Calculations on the etch step (*O)2GeF2 + HF(g) + H2O(g) → (*O)GeF3 + *OH + H2O(g) (HF breaking the Ge-O back bond, with H2O as the proton's relay; once the site has reacted with 1 HF; Ge in place of the reacting Si atom) on α-cristobalite SiO2(101) with 4.9 single silanols per nm² (1.63 nm² cell) with r²SCAN+rVV10 (remark: this method missed its lab check on barriers; the saddle may be that of another motion) yield an activation barrier (from the adsorbed state) of 0.84 eV, a transition-state energy (relative to the separated reactants) of -0.71 eV, a reverse barrier (from an intermediate) of 0.61 eV and an overall barrier (largest rise from any state to a later one, desorption included) of 1.24 eV.